the gas-phase dissociative ionization e⁻ + Ti(iPr)(OMe)3 → Ti(OMe)3⁺ + iPr + 2 e⁻ was studied in B2GP-PLYP-D3(BJ)//ωB97X-D3(BJ) (remark: not checked against measurements), where its minimum energy thermochemically required for the reaction at 0 K equals 8.64 eV.
Within PBE0-D3(BJ)//ωB97X-D3(BJ), the gas-phase dissociative ionization e⁻ + HfCp(NMe2) → Hf(NMe2)⁺ + Cp + 2 e⁻ (remark: not checked against measurements) is found to have a minimum energy thermochemically required for the reaction at 0 K of 10.06 eV.
the capture of a free electron by vapor-phase Ni(CO)(N$_{2}$) with dissociation to Ni(CO)⁻ + N$_{2}$ was studied in r²SCAN-D4//ωB97X-D3(BJ) (remark: not checked against measurements), where its minimum energy thermochemically required for the reaction at 0 K equals 0.61 eV.
Within PBE0-D3(BJ)//ωB97X-D3(BJ), the gas-phase dissociative ionization e⁻ + Al(NEtMe)3 → Al(NEtMe)2 + NEtMe⁺ (rearranged) + 2 e⁻ (remark: not checked against measurements) is found to have a minimum energy thermochemically required for the reaction at 0 K of 8.98 eV.
the dissociative attachment process e + Sn(SiCl$_{3}$)Cl$_{3}$ → Cl + Sn(SiCl$_{3}$)Cl$_{2}$⁻ in the gas phase was studied in PBE0-D3(BJ)//ωB97X-D3(BJ) (remark: not checked against measurements), where its minimum energy thermochemically required for the reaction at 0 K equals -0.22 eV.
Within CCSD(T)//ωB97X-D3(BJ), the formation of the Mg(SH)⁺/SH⁻ ion pair in electron collisions with free Mg(SH)$_{2}$ molecules (remark: not checked against measurements) is found to have a minimum energy thermochemically required for the reaction at 0 K of 8.60 eV.
Within PBE0-D3(BJ)//ωB97X-D3(BJ), the gas-phase dissociative electron attachment e⁻ + As(SH)2 → As(SH) + SH⁻ (remark: not checked against measurements) is found to have a minimum energy thermochemically required for the reaction at 0 K of 0.40 eV.
Within r²SCAN-D4//ωB97X-D3(BJ), the gas-phase ion-pair formation e⁻ + Rh(acac)(cod) → Rh(acac)⁻ + cod⁺ + e⁻ (acac: acetylacetonato, cod: 1,5-cyclooctadiene) (remark: not checked against measurements; the double hybrid and the other functionals disagree; a ground state's spin is unsure) is found to have a minimum energy thermochemically required for the reaction at 0 K of 11.66 eV.
Within ωB97M-V//ωB97X-D3(BJ), the gas-phase dissociative ionization e⁻ + ZrCl3(StBu) → ZrCl3 + StBu⁺ (rearranged) + 2 e⁻ (remark: not checked against measurements) is found to have a minimum energy thermochemically required for the reaction at 0 K of 9.89 eV.
Within B2GP-PLYP-D3(BJ)//ωB97X-D3(BJ), the gas-phase electron-impact dissociative ionization AlCl2(AsH3) + e⁻ → AsH3⁺ + AlCl2 + 2e⁻ (remark: not checked against measurements) is found to have a minimum energy thermochemically required for the reaction at 0 K of 10.09 eV.
the process SbOCl(g) + e⁻ → SbCl(g) + O⁺(g) + 2e⁻ was studied in CCSD(T)//ωB97X-D3(BJ) (remark: not checked against measurements), where its minimum energy thermochemically required for the reaction at 0 K equals 18.05 eV.
Within PBE0-D3(BJ)//ωB97X-D3(BJ), the gas-phase dissociative electron attachment e⁻ + Hf(NEtMe)4 → Hf(NEtMe)3 + NEtMe⁻ (remark: not checked against measurements) is found to have a minimum energy thermochemically required for the reaction at 0 K of 3.44 eV.
the reaction GaH$_{2}$(NiPr$_{2}$)(g) + e⁻ → GaH(NiPr$_{2}$)⁺(g) + H(g) + 2e⁻ was studied in r²SCAN-D4//ωB97X-D3(BJ) (remark: not checked against measurements), where its minimum energy thermochemically required for the reaction at 0 K equals 9.25 eV.
Within ωB97M-V//ωB97X-D3(BJ), electron ionization of gaseous Te(SiH$_{3}$)Cl with neutral loss of TeCl to leave SiH$_{3}$⁺ and 2 free electrons (remark: not checked against measurements) is found to have a minimum energy thermochemically required for the reaction at 0 K of 10.49 eV.
the gas-phase ion-pair formation e⁻ + TeMe(SiH3) → Te(SiH3)⁻ + CH3⁺ + e⁻ was studied in ωB97M-V//ωB97X-D3(BJ) (remark: not checked against measurements), where its minimum energy thermochemically required for the reaction at 0 K equals 9.58 eV.
Within B2GP-PLYP-D3(BJ)//ωB97X-D3(BJ), the gas-phase dissociative ionization e⁻ + AlMe2(PH3) → AlMe2 + PH3⁺ + 2 e⁻ (remark: not checked against measurements) is found to have a minimum energy thermochemically required for the reaction at 0 K of 10.09 eV.
the process MnOCl$_{2}$(g) + e⁻ → MnOCl⁺(g, rearranged) + Cl(g) + 2e⁻ was studied in ωB97M-V//ωB97X-D3(BJ) (remark: not checked against measurements; a ground state's spin is unsure), where its minimum energy thermochemically required for the reaction at 0 K equals 12.59 eV.
Within CCSD(T)//ωB97X-D3(BJ), the reaction CS$_{2}$(g) + e⁻ → CS⁺(g) + S(g) + 2e⁻ (remark: not checked against measurements) is found to have a minimum energy thermochemically required for the reaction at 0 K of 15.78 eV.
Within r²SCAN-D4//ωB97X-D3(BJ), the gas-phase dissociative electron attachment e⁻ + WOI2 → WOI⁻ + I (remark: not checked against measurements; a ground state's spin is unsure) is found to have a minimum energy thermochemically required for the reaction at 0 K of 1.85 eV.
Within ωB97M-V//ωB97X-D3(BJ), the formation of the GeF⁺/NH$_{2}$⁻ ion pair in electron collisions with free GeF(NH$_{2}$) molecules (remark: not checked against measurements) is found to have a minimum energy thermochemically required for the reaction at 0 K of 10.62 eV.
Within r²SCAN-D4//ωB97X-D3(BJ), electron-impact ion-pair formation from gas-phase CF$_{2}$=CH giving C$_{2}$HF⁺ and F⁻ (parent molecule: 2,2-difluorovinyl radical) (remark: not checked against measurements) is found to have a minimum energy thermochemically required for the reaction at 0 K of 10.63 eV.
Within B2GP-PLYP-D3(BJ)//ωB97X-D3(BJ), the gas-phase dissociative electron attachment e⁻ + C6F14 → n-C4F9 + C2F5⁻ (parent molecule: perfluorohexane) (remark: not checked against measurements) is found to have a minimum energy thermochemically required for the reaction at 0 K of 1.74 eV.
Within B2GP-PLYP-D3(BJ)//ωB97X-D3(BJ), the dissociative attachment process e + ClCN → N + CCl⁻ in the gas phase (parent molecule: cyanogen chloride) (remark: not checked against measurements) is found to have a minimum energy thermochemically required for the reaction at 0 K of 6.73 eV.
the gas-phase ion-pair formation e⁻ + HfF4(OMe2) → HfF4⁻ + Me2O⁺ + e⁻ was studied in ωB97M-V//ωB97X-D3(BJ) (remark: not checked against measurements), where its minimum energy thermochemically required for the reaction at 0 K equals 10.28 eV.